{"formula": "trigonal LuScGa₂O₆", "sg": "P-3m1, no. 164", "xc": "PW91", "remark": "doubtful: it includes the strain energy of another functional's geometry", "mixing enthalpy with respect to P63/mmc LuGaO₃ and P63/mmc ScGaO₃ [meV per atom]": 9.168}